HSE06 predicts that ordered Al₂Sn₀.₅Ge₀.₅Te (space group I4̄) has a formation energy of -0.23 eV/atom.
HSE06 gives CuNiSb₂Sr₂ (space group P6̄m2) (remark: doubtful) a density of states within about 0.4 eV of the Fermi energy of 0.251 states/eV per atom.
LDA gives SSeTa (space group R3m) a density of states within about 0.2 eV of the Fermi energy of 0.784 states/eV per atom and a mean magnitude of the group velocity on the Fermi surface of 2.643 10⁵ m/s.
PBEsol gives InPdPt (space group C2/m) a density of states within about 0.2 eV of the Fermi energy of 0.329 states/eV per atom, an isotropic shear modulus μ (Hill approximation) of 57.09 GPa, a Hill Young's modulus E_H of 154.8 GPa, a Poisson's ratio (Hill) of 0.356, a polycrystalline longitudinal elastic wave velocity v_l of 4.243 km s⁻¹ and a polycrystalline transverse sound velocity of 2.009 km s⁻¹.
LDA gives the (100) surface of Li2BaSiTe4 (space group I-42m) (15.0 Å film) a conduction band minimum below the vacuum level of 4.52 eV.
HSE06 predicts that cubic strontium titanium oxide (space group Pm3̄m) has a calculated maximum bandgap in the neighbourhood of the Fermi energy of 3.360 eV and a calculated E_LUMO − E_HOMO of 3.360 eV. As measured, SrTiO3 (Pm-3m) has a band gap of 3.2 eV (bulk).
PET-OMat-S (machine-learned potential) predicts that Pd₃PtTe₈ (space group P3̄m1) has a formation energy of -0.37 eV/atom.
HSE06 predicts that the (010) surface plane of CaAl₂O₄ (monocalcium aluminate) (space group P2₁/m) (5.7 Å thick film) has a specific surface energy of 1.02 J m-2.
PET-OMat-S (machine-learned potential) predicts that a neutral He interstitial in CdAl2Te4 (space group P-42m) (28-atom cell, from the pure elements) has a defect formation energy of 0.40 eV.
r2SCAN gives the (10-10) surface of La3IrNi2Sn3 (space group P-62m) (12.8 Å film) an average nearest-neighbor distance ⟨d_NN⟩ of 2.792 angstrom, a distance between the top and bottom atomic planes of the slab of 11.49 angstrom and a shortest interatomic distance d_min of 2.628 angstrom.
HISS predicts that a 2D form of Sb₂Se₃ (antimony(III) selenide) has a conduction band minimum below the vacuum level of 3.69 eV.
HSE06 gives WC-type niobium mononitride a density of states within about 0.4 eV of the Fermi energy of 0.044 states/eV per atom.